According to DFT-LDA, polar orthorhombic ZrO2 with Sn substituting for 6.25% of the cations ((001) film at 0% biaxial strain, one quasi-random Zr30Sn2O64 cell) (remark: not checked against measurements) has an average clamped static dielectric constant of 24.3, an out-of-plane static relative permittivity of the film, strain-clamped of 26.0, a mean optical dielectric constant of 5.48, an ε_11^S (static, a = long axis) of 20.8, an ε_b at fixed strain (static) of 26.2 and an ε_33^S (static, polar axis c) of 26.0.

At the DFT-LDA level, O-deficient, N-doped tetragonal Hf0.5Zr0.5O2 (P42/nmc) with 3.12% N on anion sites and 1.56% compensating vacancies on O sites (clamped to the polar phase's (001) plane at -2% biaxial strain, in its own lowest orientation, one quasi-random Hf16Zr16O61N2 cell) (remark: the same calculation in r2SCAN+rVV10 missed its lab check) shows an average clamped static dielectric constant of 35.7, a static ε^S_33 in the film frame, with the fourfold axis in the film plane of 46.1, a lowest principal static κ at fixed strain of 20.6, an intermediate principal value of the clamped static dielectric tensor of 38.7 and a largest eigenvalue of the static dielectric tensor at fixed strain of 47.7.